Computed values

1. GaAlPSb (R3m), (11-20) surface, 8.2 Å film: DFT (PBEsol) electron affinity 4.18 eV
2. SnZrSr₂O₆ (P4/mbm), (1 0 0) slab, thickness t = 11.6 Å: rev-vdW-DF2 calculated band gap 2.03 eV
3. Sn₂Zn₃MgGe₂N₈ (P1): DFT (PBE) density 5.746 g/cm³, mean distance to the nearest neighbour 1.971 Å, lattice constant a 5.401 Å, lattice constant b 5.710 Å, lattice constant c 6.701 Å, mean distance from Zn to its 4 nearest neighbours 2.088 Å
4. SnGeSi (C2/m), (1 0 0) slab, hydrogen-terminated film, 6.2 Å thick: DFT (PBEsol) surface energy relative to the bulk and H2 molecules 0.435 J/m²
5. Pd2SiGe (Pmc21), (010) surface, 18.5 Å film: DFT (PBEsol) mean distance to the nearest neighbour 2.440 Å, distance between the film's outermost nuclei 17.19 Å, shortest distance between two atoms 2.359 Å
6. MgB₂SnO₆ (R-3), substitutional silicon on the boron site, with 12.5% silicon: r2SCAN meta-GGA lattice constant a 4.763 Å, lattice constant c 15.01 Å, mean distance from the doped site to its 3 nearest neighbours 1.614 Å, change in volume per atom 2.628 %
7. high-temperature tetragonal NbPO₅, neutral vacant oxygen site (next to 1 P), 28-atom host supercell: DFT (PBE) calculated widest gap near the Fermi level 2.501 eV, calculated gap between filled and empty levels 2.501 eV
8. AgPS₃ (C2/m), (0 1 0) slab, thickness t = 13.5 Å: LAK calculated smallest direct gap 2.000 eV
9. GaAl₃Sb₄ (P3m1): DFT (PBE) formation energy -0.16 eV/atom
10. BGaAlP₃ (Imm2): HSE06@PBE calculated smallest direct gap 1.571 eV
11. Ni3Sn4 (C2/m), (110) surface, 11.4 Å film: DFT-LDA density of states within about 0.2 eV of the Fermi level 0.625 states/eV per atom
12. Ti₅C₂N₃ (R-3m), neutral oxygen at an interstitial site, 40-atom host supercell: revTPSS density of states within about 0.4 eV of the Fermi level 0.316 states/eV per atom
13. TiLaSi₂ (Pmc2₁): PET-MAD-S 1.6 (machine-learned potential) bulk modulus 75 GPa
14. zinc-blende InSb (F-43m), (110) surface, 11.4 Å film: r2SCAN meta-GGA ionization potential 4.72 eV [measured: ionisation energy 4.77 eV (single crystal, (110) face, photoelectric threshold)]
15. t-ZrO₂, neutral native zirconium interstitial, oxygen-rich, 48 atoms/cell: DFT (PBEsol) formation energy 13.15 eV
16. CdMgS₂ (P4/mmm), (1 1 0) slab, thickness t = 13.3 Å: DFT (PBEsol) mean distance to the nearest neighbour 2.606 Å, distance between the film's outermost nuclei 10.92 Å, shortest distance between two atoms 2.497 Å
17. Al₄PAs₂Sb (Pmm2): DFT (PBEsol) lattice constant a 4.065 Å, lattice constant b 8.149 Å, lattice constant c 5.723 Å
18. TiNb2CN2 (P-3m1), neutral H interstitial, 24-atom cell: DFT (PBE) density of states within about 0.4 eV of the Fermi level 0.403 states/eV per atom
19. TiHfSSe₃ (P3m1), substitutional arsenic on the selenium site (site 3 of 3), sublattice concentration 1/12: optB88-vdW (remark: doubtful: it includes the strain energy of another functional's geometry) substitution energy 1.65 eV
20. Mg2ZnO3 (P-3m1), Sn substituting for Mg, under +1.2% of biaxial strain in the (0001) plane ({111} on the underlying cubic axes), 1 in 8: LAK (remark: doubtful: it includes the strain energy of another functional's geometry) substitution energy 7.57 eV
21. GaAl5As6 (Pmm2), Si substituting for As (site 2 of 4), 1 in 12: revPBE+D3(BJ) substitution energy 1.83 eV
22. zinc-blende GaN (F-43m): PBE0@PBE calculated widest gap near the Fermi level 3.700 eV, calculated gap between filled and empty levels 3.700 eV [measured: band gap 3.3 eV (zincblende, 0 K)]
23. AlBNP (Cm): PBE+D3(BJ) density of states within about 0.2 eV of the Fermi level 0.127 states/eV per atom
24. AlMg₇ (P-6m2), neutral vacant magnesium site (site 3 of 3), aluminum-rich, 48 atoms/cell: revPBE (remark: doubtful) formation energy 0.69 eV